Computed values

- GaAs, Cl replacing As, ground-state structure at each charge state q: HSE relaxation volume (charge 0) 2.1 Å³, slope of the formation energy with tensile biaxial strain in the (001) plane (charge 0, minimum over orientations) -78 meV/%, slope of the formation energy with tensile biaxial strain in the (001) plane (charge 0, maximum over orientations) 123 meV/%, slope of the formation energy with tensile strain under uniaxial stress along [110] (charge 0, minimum over orientations) -38 meV/%, slope of the formation energy with tensile strain under uniaxial stress along [110] (charge 0, maximum over orientations) 118 meV/%
- polar orthorhombic (Pca21) HfO2 with Sc on 3.12% of the cation sites and Ta on 3.12% of the cation sites, stress-free, one quasi-random Hf30ScTaO64 cell, single domain, axis 1 the long one and 3 along the polarization as counted from fluorite: r2SCAN+rVV10 clamped-ion piezoelectric constant e33 0.63 C/m², internal-strain part of the piezoelectric constant e33 -2.01 C/m², clamped-ion elastic constant C33 455 GPa
- the gas-phase ligand exchange BBr3 + BH3 → BHBr2 + BH2Br: transition-state theory with Eckart tunneling on ωB97M-V//ωB97X-D3(BJ) (remark: not checked against measurements; overstated, as the saddle lies below the reactants) log10 of the rate constant in cm³ molecule⁻¹ s⁻¹ (100 °C, high-pressure limit) -11.7, log10 of the rate constant in cm³ molecule⁻¹ s⁻¹ (200 °C, high-pressure limit) -11.9, log10 of the rate constant in cm³ molecule⁻¹ s⁻¹ (300 °C, high-pressure limit) -12.0, log10 of the rate constant in cm³ molecule⁻¹ s⁻¹ (400 °C, high-pressure limit) -12.0
- low-density a-InGaZnO4 model with ρ = 5.24 g·cm⁻³, In atom (bonded to 5 O at 2.05 to 2.23 Å), defect-free, melt-quenched sample 3: r²SCAN (remark: such values missed their lab check, which had only other elements; a learned potential made the glass) quadrupole coupling C_Q of ¹¹⁵In -265 MHz, field-gradient asymmetry η 0.47
- α-cristobalite SiO2(101) with 4.9 single silanols per nm², C atom (in C12H31AlN3; bonded to 2 H, N and C; C-N 1.51 Å, C-C 1.51 Å; one of 2 alike) of reacted Al(NEt2)3 (turned into C12H31AlN3 (with H from the slab, on O)), coverage 0.61 per nm²: HSE06 ΔSCF on r2SCAN+rVV10 geometries (remark: not checked against measurements; other products may be lower) core-level C 1s binding-energy shift (relative to C bonded to 2 H, N and C in gaseous Al(NEt2)3) 0.81 eV
- RuAl in Pm-3m, Sn migration by the vacancy mechanism, on Al's site, paired with a vacancy of Al: r²SCAN (remark: not checked against measurements; a structure wasn't relaxed in its final electronic state; the vacancy wasn't relaxed in its final electronic state) solute-vacancy binding energy (positive if they attract) 0.34 eV
- monoclinic HfO2, interstitial N, net spin moment: 0 μB for charge -1, 1 μB for charge -2: r²SCAN (remark: one charge is never the lowest (negative U); one vibration describes it poorly; from an extrapolated curve; such values missed their lab check) Huang Rhys factor (charge -2, from the geometry of charge -1) 100
- PtCd in P4/mmm: r2SCAN + Boltzmann transport (remark: this method missed its lab check) phonon-limited resistivity at 673 K (along a) 10.3 μΩ cm, phonon-limited resistivity at 673 K (along c) 6.11 μΩ cm, phonon-limited resistivity at 673 K (averaged over directions) 8.36 μΩ cm
- the gas-phase ion-pair formation e⁻ + CF3CH2CF3 → CF3CH2⁺ (rearranged) + CF3⁻ + e⁻, parent molecule: 1,1,1,3,3,3-hexafluoropropane: PBE0-D3(BJ)//ωB97X-D3(BJ) (remark: not checked against measurements) thermochemical threshold energy at 0 K 11.44 eV
- zinc-blende InP in F-43m, interstitial P, in its lowest form at each charge: r²SCAN lowest principal value of the elastic dipole (positive if it expands the crystal) (charge +1, Fermi level at the valence band top) 3.8 eV, middle principal value of the elastic dipole (positive if it expands the crystal) (charge +1, Fermi level at the valence band top) 9.2 eV, highest principal value of the elastic dipole (positive if it expands the crystal) (charge +1, Fermi level at the valence band top) 16.5 eV
- near-interface oxygen vacancy at SiO2/4H-SiC(1-100), d = 5.5 Å from interface 2 into a-SiO2, local coordination 2 × Si: TASK (remark: one site in one model; the same calculation in HSE06 missed its lab check) effective correlation energy U (charge +1) -1.04 eV
- cubic Y2O3 in Ia-3, Si migration by the interstitial mechanism, path: the lowest for long-range travel, charge +4: r²SCAN (remark: not checked against measurements) migration barrier 2.98 eV, migration volume (positive if pressure raises the barrier) -4.6 Å³, slope of the migration barrier with tensile biaxial strain in the (001) plane (minimum over orientations) -31 meV/%, slope of the migration barrier with tensile biaxial strain in the (001) plane (maximum over orientations) 88 meV/%, slope of the migration barrier with tensile strain under uniaxial stress along [110] (minimum over orientations) -54 meV/%, slope of the migration barrier with tensile strain under uniaxial stress along [110] (maximum over orientations) 88 meV/%
- a free-standing (111) film of 5 cation layers cut from polar orthorhombic (Pca21) Hf0.5Zr0.5O2, polar axis c, Hf and Zr in alternate planes, at +1.5% biaxial strain, with 1 × (OH⁻ added on the positive face and H⁺ added on the negative face) per 47 Å² cell: one-shot HSE06 on r2SCAN+rVV10 orbitals and geometries (remark: not checked against measurements; sensitive to the arrangement of H; the k-mesh can miss a band edge) electron affinity (from the bulk band edge, polarization's positive face) 2.00 eV, electron affinity (from the bulk band edge, polarization's negative face) 1.31 eV
- hydroxylated (-111) facet of monoclinic ZrO2 holding 2.3 H2O molecules per nm² alongside 2.3 terminal and 2.3 bridging OH groups per nm², band of the O-H stretch of hydrogen-bonded OH bonded to two Zr (3 modes per cell), 1.3 nm² per periodic cell: GGA-PBEsol (remark: not checked against measurements; rough, from few k-points) infrared intensity (per cell, summed over both in-plane directions) 2500 km/mol
- bare Ru(0001) surface, reaction MoCl5 → MoCl4* + Cl* at a full inhibitor layer of aniline (bound by aniline → C6H6N* + ½ H2; 1.9 per nm²), less one molecule per cell,, lateral cell area 1.57 nm², under 10 Pa of gas: transition-state theory on rev-vdW-DF2//r2SCAN+rVV10 (remark: not checked against measurements; an unconfirmed saddle; other bonds change too; with estimated vibrations) Arrhenius activation energy of the reaction from the adsorbed state (400 °C) 0.17 eV, log10 of the rate constant of the reaction from the adsorbed state in s⁻¹ (400 °C) 12.0, log10 of the forward rate per site in s⁻¹, ignoring the reverse reaction (400 °C) 4.1
- AlN, nitrogen–aluminum divacancy, charge +1, spin 1/2, about C1 symmetry, nucleus: Al with 4 N at 1.88 to 1.90 Å, 4.62 Å from the atom with the most spin: PBEsol on HSE06 geometries (remark: the isotropic part lacks core polarization) isotropic ²⁷Al hyperfine coupling a 5.53 MHz, axial ²⁷Al hyperfine coupling b (A∥ = a + 2b) 1.10 MHz
- zinc blende ZnO with Li on 8.33% of the cation sites and In on 8.33% of the cation sites, stress-free, one quasi-random Zn40Li4In4O48 cell: r2SCAN+rVV10 volume per cation site 23.73 Å³
- Si(100) (2×1) surface with two H per dimer, one on each dimer atom, reaction Si-H* + GaMe3 → Si-GaMe2* + CH4 (ligand exchange on a hydrogen-ended surface), in-plane supercell area 1.18 nm²: transition-state theory on rev-vdW-DF2//r2SCAN+rVV10 (remark: not checked against measurements) log10 of the rate of crossing the barrier in s⁻¹ (from the gas at 1 Torr, per free site, 100 °C) -8.7, log10 of the rate of crossing the barrier in s⁻¹ (from the gas at 1 Torr, per free site, 200 °C) -6.8, log10 of the rate of crossing the barrier in s⁻¹ (from the gas at 1 Torr, per free site, 300 °C) -5.5, log10 of the rate of crossing the barrier in s⁻¹ (from the gas at 1 Torr, per free site, 400 °C) -4.6, log10 of the rate constant of crossing the barrier in s⁻¹ (from the adsorbed state, 100 °C) -1.3, log10 of the rate constant of crossing the barrier in s⁻¹ (from the adsorbed state, 200 °C) 1.6
- reaction AlCpCl* → AlCl* + (Cp)* on Al-terminated Al3Ta(110): rev-vdW-DF2 (remark: this method missed its lab check) activation barrier from the adsorbed reactant 0.74 eV
- a-Ga2O3, Ga atom (with a share of the trapped electrons; neighbours O at 1.87, 1.88 and 1.95 Å; nearest metal Ga at 2.44 Å; 1.71 Å from the defect) at an O vacancy holding one H (charge -1; as H on metal; the missing O was bonded to 3 Ga; nearest metals Ga at 1.5 Å, Ga at 1.7 Å, Ga at 2.2 Å, Ga at 2.9 Å and Ga at 3.4 Å): LAK on r2SCAN geometries (remark: such values missed their lab check; a learned potential made the glass; metals trap two of the electrons, and in HSE06 such forms are almost never as stable as charge +1; includes a lasting rearrangement of the glass; the sign means little, as η is near 1) quadrupole coupling C_Q of ⁷¹Ga 23.4 MHz, field-gradient asymmetry η 0.90
- gas-phase reaction Sn(tBu)(NMe2)3 + NH3 → Sn(tBu)(NH2)(NMe2)2 + HNMe2: r2SCAN-D4//PBE0-D3(BJ) (remark: not checked against measurements; the barrier from the reactants' complex may be much higher) activation enthalpy at 298 K (one step, from separated reactants) 25.3 kJ/mol
- amorphous oxide with a metal composition of In:Ga:Zn = 1:3:2, Ga atom (bonded to 4 O at 1.84 to 1.89 Å), defect-free, melt-quenched sample 1: r²SCAN (remark: such values missed their lab check; a learned potential made the glass) quadrupole coupling C_Q of ⁷¹Ga -11.0 MHz, field-gradient asymmetry η 0.47
- cleavage of the HfCl2–NH2 bond in gas-phase HfCl2(NH2): B2GP-PLYP-D3(BJ)//ωB97X-D3(BJ) (remark: not checked against measurements; spin-contaminated) bond dissociation energy at 0 K 4.57 eV
- aqueous conversion of [Co(C2H4O7P2)(H2O)3]⁻ (octahedral, quintet, ligand bound by 1 alcohol O and 2 phosphoryl O, protonated at phosphoryl O) to [Co(C2H4O7P2)(H2O)4]⁻ (octahedral, singlet, ligand bound by 2 phosphoryl O, protonated at alcohol O), balanced by liquid water; ligand, in any protonation state: 1-hydroxyethane-1,1-diphosphonate: r2SCAN-D4/SMD//B3LYP-D4 with no outer waters (remark: not checked against measurements; a ligand is largely a radical, so the oxidation state is only formal) standard Gibbs energy change at 25 °C -3.0 kJ/mol